Crystal  Space group  Theory  Total DOS at the Fermi energy calculated with SOC [per eV per atom]
RuUB4  Cmmm, no. 65  r2SCAN  0.55